* PbO2 (space group Pnma), Cd substituting for Pb, 1 in 8: GGA-PBEsol mean density of states in a window of roughly ±0.4 eV centred on E_F 0.792 states/eV per atom
* AuSb4Te7 (space group P-3m1): HSE12 mean density of states in a window of roughly ±0.4 eV centred on E_F 0.249 states/eV per atom
* cubic TaCo2 (space group Fd-3m): GGA-PBEsol mean density of states in a window of roughly ±0.4 eV centred on E_F 1.399 states/eV per atom, spin polarization around the Fermi energy -9.94 %, maximum spin magnetic moment on a single atom 0.292 μ_B
* monoclinic Ag5Al7 (space group P2/m): GGA-PBEsol mean density of states in a window of roughly ±0.4 eV centred on E_F 0.335 states/eV per atom
* monoclinic Hf5SnSb2 (space group C2/c), In_Sn, substituted fraction x = 1/4: LDA mean density of states in a window of roughly ±0.4 eV centred on E_F 0.711 states/eV per atom
* MoIr3 (space group P63/mmc), Y substituting for Ir, 1 in 18: LDA mean density of states in a window of roughly ±0.4 eV centred on E_F 0.733 states/eV per atom
* tetragonal CsCuF3 (space group I4/mcm): TASK mean density of states in a window of roughly ±0.4 eV centred on E_F 0.228 states/eV per atom
* orthorhombic Sc5Sb4Bi (space group Immm), neutral Sc_i, calculated in a cell of 30 atoms: rMS-RPBEl mean density of states in a window of roughly ±0.4 eV centred on E_F 0.375 states/eV per atom
* rhombohedral LiTl2TiCl6 (space group R-3): vdW-DF2 mean density of states in a window of roughly ±0.4 eV centred on E_F 0.403 states/eV per atom, spin polarization around the Fermi energy 99.40 %, maximum spin magnetic moment on a single atom 0.954 μ_B
* L10 VIr (space group P4/mmm), Na_V, substituted fraction x = 1/16: MS1 mean density of states in a window of roughly ±0.4 eV centred on E_F 0.999 states/eV per atom
* hexagonal CaYNi2As2 (space group P6_3/mmc), neutral Y_Ca, calculated in a cell of 36 atoms: GGA-PBEsol mean density of states in a window of roughly ±0.4 eV centred on E_F 0.535 states/eV per atom
* Sc3NiGa2Al3 (space group P31m), Hg substituting for Ga, 1 in 6: r²SCAN mean density of states in a window of roughly ±0.4 eV centred on E_F 0.317 states/eV per atom